First-principles data

| Crystal | Symmetry | Theory | Formation energy [eV/atom] |
|---|---|---|---|
| Al$_{2}$Pt$_{3}$Th | P6/mmm | r2SCAN+rVV10 | -1.08 |
| ZnPbF$_{4}$ | I4$_{1}$/a | r2SCAN | -2.55 |
| Cs$_{3}$BN$_{2}$ | I4/mmm | r2SCAN+rVV10 | -0.53 |
| strontium hydride fluoride | P4$_{2}$/mmc | r2SCAN | -2.43 |